First-principles data

crystal & space group & method & result \\
\hline
CoO6ScSr2 & #12 & r2SCAN+U & plasma frequency 1.39 eV; rms Fermi velocity 1.84 ×10⁵ m/s; resistivity times mean free path 50.6 ×10⁻¹⁶ Ω m²; lowest plasma frequency 1.25 eV; highest plasma frequency 1.46 eV; resistivity times mean free path along best axis 46.6 ×10⁻¹⁶ Ω m² \\
La2Rh6B & Fm-3m & r²SCAN & elastic constant (C11) 236 GPa; elastic constant (C12) 127 GPa; elastic constant (C44) 65.1 GPa \\